{"formula": "a free-standing (001) film of 6 cation layers cut from tetragonal (P42/nmc) Hf0.5Zr0.5O2", "case": "indexed on a 3.6 × 3.6 × 5.2 Å cell, Hf and Zr in alternate planes, bare", "xc": "r²SCAN on r²SCAN+rVV10 geometries", "remark": "not checked against measurements; it may have no barrier to the lower form; only metastable", "specific surface energy (mean of both faces) [J/m2]": 1.43, "E − E(bulk monoclinic P21/c) [meV per cation]": 494.1, "vacuum-level difference ΔE_vac between the two sides (absolute value) [eV]": 0.00}
{"formula": "freestanding ZrO2 membrane with (011) faces and 8 cation layers, derived from the centrosymmetric Pbcn polymorph", "case": "indexed on a 5.0 × 5.6 × 5.2 Å cell, bare", "xc": "one-shot HSE06 on r²SCAN+rVV10 orbitals and geometries", "remark": "not checked against measurements; the Pbcn crystal isn't quite a minimum; it may have no barrier to the lower form; only metastable", "specific surface energy (mean of both faces) [J/m2]": 1.63}
{"formula": "unsupported 6-cation-layer slab model of the rutile (P42/mnm) GeO2 (100) surface", "case": "2×2 cell, with 5 H2O taken up on each face per 51 Å² cell", "xc": "PBEsol on r²SCAN+rVV10 geometries", "remark": "the same calculation in r2SCAN+rVV10 missed its lab check", "specific surface energy (mean of both faces, relative to the crystal and free H2O at 0 K) [J/m2]": -0.53, "integral adsorption energy per H2O, starting from the uncovered film (negative for exothermic uptake) [eV]": -0.989}
{"formula": "freestanding (001)-oriented antipolar Pbca HfO2 thin film with a thickness of 6 cation layers", "case": "indexed on a 10.0 × 5.2 × 5.0 Å cell, at -3% biaxial strain, bare", "xc": "one-shot HSE06 on r²SCAN+rVV10 orbitals and geometries", "remark": "not checked against measurements; it may have no barrier to the lower form; only metastable", "specific surface energy (mean of both faces, relative to the equally strained crystal) [J/m2]": 1.83, "relative energy (unstrained monoclinic P21/c bulk taken as zero) [meV per cation]": 627.1}
{"formula": "Co", "sg": "P63/mmc", "case": "(30-34) surface, unreconstructed, terrace ending in a close pair of planes, vicinal to (10-11), lowest-energy edge termination in PBEsol, whose least coordinated atom is Co with 7 neighbours", "xc": "DFT (PBEsol)", "remark": "not checked against measurements", "specific surface energy [J/m2]": 2.94, "observed": "Co (Fm-3m): mean surface energy = 2.282 J/m² (high temperature, near melting point)"}